Calculations on tricarbonyl(1,3-cyclohexadiene)ruthenium adsorbed on a full inhibitor layer of bis(dimethylamino)dimethylsilane (bound by SiMe2(NMe2)2 + H* → SiC4H12N* + C2H7N; 2.1 per nm²), less one molecule per cell, on OH-terminated amorphous SiO₂ (4.1 OH nm⁻²) (1.45 nm² cell, gas at 10 Pa) with transition-state theory on optB88-vdW//r2SCAN+rVV10 (remark: not checked against measurements; one patch of a glass that a learned potential made; the reference layer relaxed to a lower form; the slab has a lower form; with estimated vibrations) yield a common logarithm of the fraction of sites occupied by the intact molecule at equilibrium at 250 °C, disregarding reactions of -6.0.